DFT results

With r2SCAN+rVV10, we obtain for the etch step (*Si)SiF3 + F(g) → *Si• + SiF4(g) (F• breaking the last Si-Si back bond; once the site has reacted with 2 F2; Ge in place of one of the site's Si neighbours) on (2×1) Si(100) with F on every dimer atom, one each (periodic surface cell, 1.18 nm² in area) a ZPVE correction to ΔE_rxn (separated products relative to separated reactants) of 0.05 eV.

Calculations on the reaction CH3* + H* → CH4(g) (recombinative desorption) at two neighbouring atoms of a step's edge (Si-CH3 and Si-H) on otherwise hydrogen-covered (000-1) face of 4H-SiC with bilayer steps (slab model with a 2.62 nm² lateral cell) with r2SCAN+rVV10 (remark: a state with two lone dangling bonds may have a lower, spin-polarized form; a structure isn't fully relaxed; its electronic state is in doubt) yield a ZPE correction to the reaction energy, with separated products as the final state of -0.05 eV.

With r2SCAN+rVV10, we obtain for the etch step *RhBr2 + *Br → RhBr3(g) (the Rh is an adatom, and takes Br from the terrace) on Rh(111) with a terrace Br density of 4.0 per nm² (periodic surface cell, 0.99 nm² in area) (remark: r2SCAN+rVV10's magnetism here may be an artefact; the open-shell product is less sure) a ZPE correction to ΔEr to the separated products of -0.02 eV.

Calculations on the etch step *Zr + *OH + HF(g) → *Zr-F + H2O(g) (HF turning OH into H2O; once the site has reacted with 1 HF) on bare monoclinic ZrO2(-111) (1.33 nm² cell) with r2SCAN+rVV10 yield a ZPVE correction to ΔE_rxn (separated products relative to separated reactants) of -0.01 eV.